[TASK] TlSrSCl [R3m], nitrogen-for-sulfur substitution (N_S), 1 in 7: net spin moment of the cell = 0.986 μB
[r²SCAN] NbSeO5 [P1], tantalum-for-niobium substitution (Ta_Nb) (6-fold site), 1 in 4: substitution energy = -0.66 eV
[r²SCAN+rVV10] MnSe (manganese selenide) [Amm2], antimony-for-selenium substitution (Sb_Se) (5-fold site), 1 in 12: net spin moment of the cell = 0.938 μB, largest spin moment on one atom = 4.333 μB
[r²SCAN] In5GaSb6 [Pmm2], Pb substituting for In (site 1 of 3), 1 in 20: lattice constant a = 4.594 Å, lattice constant b = 13.85 Å, lattice constant c = 6.496 Å, mean distance from the doped site to its 4 nearest neighbours = 2.961 Å, change in volume per atom = 0.872 %